1. Mg4CuSe5 in I4/mmm, tetragonal: SevenNet-0 (machine-learned potential) bulk modulus 61 GPa
2. SeSnO4 in Cmmm, orthorhombic: PET-OMAD-S (machine-learned potential) bulk modulus 173 GPa
3. MgCo4O5 in I-4, tetragonal: rigid-ion Morse (force field) bulk modulus 119 GPa
4. ScInN2 in P-4m2, tetragonal: DFT (PBEsol) bulk modulus 141 GPa
5. HfZrNbN3 in P3m1, trigonal: PET-MAD-S 1.6 (machine-learned potential) bulk modulus 222 GPa
6. SbInSe2Te in R3m: SevenNet-l3i5+D3(BJ) (machine-learned potential) bulk modulus 46 GPa
7. Li2AgTl in Fm-3m, cubic: PET-OMat-S (machine-learned potential) bulk modulus 35 GPa
8. Ta2NbN3 in P-3m1, trigonal: PET-OMat-S (machine-learned potential) bulk modulus 317 GPa
9. AuCu3-type YIn3 in Pm-3m: PET-MAD-S 1.6 (machine-learned potential) bulk modulus 53 GPa
10. CsLaTe2 in R-3m, rhombohedral: DFT (PBEsol) bulk modulus 27 GPa
11. Pb6C5Ge in Cm, monoclinic: PET-OMat-S (machine-learned potential) bulk modulus 69 GPa
12. Ni2GeSi in Pmc21, orthorhombic: SevenNet-0 (machine-learned potential) bulk modulus 148 GPa
13. 2H-indium(III) arsenide: DFT (PBEsol) bulk modulus 56 GPa [experiment: InAs (zincblende, F-43m): bulk modulus = 57.9 GPa]
14. HfZr2N3 in I4/mmm, tetragonal: PET-MAD-S 1.6 (machine-learned potential) bulk modulus 214 GPa
15. L10 CoNi: DFT (PBEsol) bulk modulus 236 GPa
16. C in Fd-3m: DFT (PBE) bulk modulus 434 GPa [experiment: bulk modulus = 435 GPa (diamond)]